amorphous InGaZnO4, O atom (bonded to 1 In and 2 Ga; 3.11 Å from the defect) at an O vacancy holding one H (charge +1; as H on metal; the missing O was bonded to 1 In, 1 Ga and 1 Zn; nearest metals Ga at 2.0 Å, In at 2.3 Å, Zn at 2.5 Å, Ga at 2.8 Å and Ga at 3.2 Å) by r²SCAN (remark: such values missed their lab check; a learned potential made the glass) => ¹⁷O C_Q 3.51 MHz, electric field gradient asymmetry parameter 0.37
amorphous Ga-Zn oxide (Ga:Zn = 1:2), O atom (of a hydroxyl; neighbours Ga at 1.88 Å (which has 4 O), Zn at 1.99 Å (4 O); H at 0.989 Å; 0.99 Å from the defect) at interstitial H (charge +1; as a hydroxyl; nearest metals Ga at 2.4 Å, Zn at 2.4 Å, Zn at 2.4 Å, Zn at 2.7 Å and Zn at 2.9 Å) by HSE06 on r2SCAN geometries (remark: such values missed their lab check; a learned potential made the glass; includes a lasting rearrangement of the glass; the sign means little, as η is near 1) => ¹⁷O C_Q 5.74 MHz, electric field gradient asymmetry parameter 0.76